First-principles data

According to r²SCAN+rVV10 shifted to the HSE06 gap, InI2F (Immm) has a refractive index at long wavelengths of 2.12, an electronic permittivity of 4.48, a refractive index at 589 nm of 2.23, a birefringence at long wavelengths of 0.408, a birefringence at 589 nm of 0.481 and an onset of direct absorption at 1 per μm of 2.93 eV.

At the r²SCAN level, LaScAu4 (P4/mmm) (remark: metallic, and in good metals electrons carry most of the heat) shows a bulk over shear modulus of 3.10, a longitudinal sound speed of 3.38 km/s, a transverse sound speed of 1.61 km/s, a mean sound speed of 1.81 km/s, a Debye temperature of 195 K and a minimum lattice thermal conductivity of 0.48 W/(m K).

At the r²SCAN level, zinc blende chromium nitride shows an interband ε2 (3 eV) of 8.2 and an interband ε2 (5 eV) of 3.5.

At the r²SCAN level, TiAg3Zn12 (P4/mmm) shows a states at the Fermi level per eV per atom of its element (Ti 3d) of 1.44, a states at the Fermi level per eV per atom of its element (Ag 4d) of 0.037 and a states at the Fermi level per eV per atom of its element (Zn 3d) of 0.007.

According to r²SCAN+U shifted to the HSE06 gap, Mg2Ti4O9 (P-3c1) has a refractive index at long wavelengths of 3.00, an electronic permittivity of 9.02, a refractive index at 589 nm of 1.37, a birefringence at long wavelengths of 1.205, a birefringence at 589 nm of 1.496 and an onset of direct absorption at 1 per μm of 0.91 eV.

At the r²SCAN+rVV10 level, C6H4Cl2CuN2 (P2_1/c) shows an effective density of valence states at 300 K of 1.8e+20 per cm³, a distance to the next valence band of its spin of 0.00 eV and a distance to the valence top of the other spin of 0.14 eV.

At the r²SCAN+rVV10 level, In2SnGeBr6 (P4mm) shows an electrons per atom (filled shells, Ge 4s) of 1.9, a band centre from the valence band top (filled shells, Ge 4s) of -7.62 eV, an electrons per atom (filled shells, Ge 4p) of 1.7, an electrons per atom (filled shells, Br 4p) of 5.3 and a band centre from the valence band top (filled shells, Br 4p) of -3.78 eV.

At the r²SCAN shifted to the HSE06 gap level, KAuS5 (Ibam) shows a refractive index at 589 nm (along a) of 2.20, a refractive index at 589 nm (along b) of 2.45 and a refractive index at 589 nm (along c) of 2.69.

According to r²SCAN+rVV10, BiCu2Te3 (Cc) has a mean Bader charge (Bi) of 0.66 e, a mean Bader charge (Cu) of 0.21 e and a mean Bader charge (Te) of -0.36 e.

At the r²SCAN level, LaCuGa (P-6m2) shows a mean Bader basin volume (La) of 22.9 Å³, a mean Bader basin volume (Cu) of 20.1 Å³ and a mean Bader basin volume (Ga) of 23.3 Å³.

At the r²SCAN level, KReO4 (potassium perrhenate) (I4_1/a) shows a field gradient Vzz (K) of -0.81 ×10²¹ V/m², a field gradient's asymmetry (K) of 0.00, a quadrupole coupling size (K) of 1.19 MHz, a highest NQR line (K) of 0.593 MHz, a field gradient Vzz (Re) of 3.77 ×10²¹ V/m² and a field gradient's asymmetry (Re) of 0.00.

According to r²SCAN+SOC, Bi(SO4)F (C2/m) has a valence spin splitting of 0.00 meV, a valence spin splitting coefficient α of 0.00 eV Å, a conduction spin splitting of 0.00 meV and a conduction spin splitting coefficient α of 0.00 eV Å.

At the r²SCAN+rVV10 level, La5InS4 (I4/m) shows a nearest neighbours (La–S) of 2.92 Å and a nearest neighbours (La–In) of 3.00 Å.

According to r²SCAN+U, Cs2NiF6 (Fm-3m) has a mean Bader charge (Cs) of 0.94 e, a mean Bader charge (Ni) of 1.87 e and a mean Bader charge (F) of -0.63 e.

At the r²SCAN level, U2Ir2Sn (P4/mbm) shows an electrons per atom (filled shells, Sn 5s) of 1.3, a band centre from the Fermi level (filled shells, Sn 5s) of -7.71 eV, an electrons per atom (filled shells, Sn 5p) of 2.4 and a band centre from the Fermi level (filled shells, Sn 5p) of -3.13 eV.

At the r²SCAN level, VPd15Bi4 (P4/mmm) shows a magnetisation of 0.086 T and a spin polarisation at Fermi level of 10 %.

According to r²SCAN+U, MnZr4(PO4)6 (R-3) has a mean Bader basin volume (Mn) of 12.3 Å³, a mean Bader basin volume (Zr) of 10.2 Å³, a mean Bader basin volume (P) of 2.8 Å³ and a mean Bader basin volume (O) of 16.9 Å³.

According to r²SCAN, K2Cr2US6 (C2/m) has an elastic constant (C44) of 17.2 GPa, an elastic constant (C55) of 16.7 GPa, an elastic constant (C66) of 31.8 GPa, an elastic constant (C15) of -5.7 GPa, an elastic constant (C25) of 9.3 GPa and an elastic constant (C35) of 1.0 GPa.

According to r²SCAN, La4Ge2Sb (I-42d) has a states at the Fermi level of 0.84 per eV per atom.

According to r²SCAN, Sc2MgRh2 (Immm) has a reflectance (450 nm) of 49 %, a reflectance (550 nm) of 51 %, a reflectance (633 nm) of 51 % and a reflectance (650 nm) of 51 %.

According to r²SCAN, MgNi4Au (F-43m) has a mean Bader basin volume (Mg) of 5.3 Å³, a mean Bader basin volume (Ni) of 12.6 Å³ and a mean Bader basin volume (Au) of 20.5 Å³.

According to r²SCAN, NiPdGaAl (P4mm) has a volume of 13.1 Å³/atom.

According to r²SCAN, monoclinic ReO2 (P21/c) has an elastic constant (C46) of -75.1 GPa.

At the r²SCAN level, NbNi6Al (P-6m2) shows a formation energy of -0.32 eV/atom.